DFT results

hexagonal MoN (space group P63/mmc), (11-20) surface, 4.3 Å thick film; DFT-r2SCAN; E_vac − EF 4.0 eV [experiment: MoN (phase not stated): work function 5.33 eV (capacitor top electrode material)]
rhombohedral KLiNb2O6 (space group R3); DFT-r2SCAN; density 4.338 g/cm3; mean nearest-neighbour distance 1.977 Å; unit-cell parameter a 5.565 Å; lattice constant c 14.04 Å; avg. distance from Nb to its 6 NNs 2.012 Å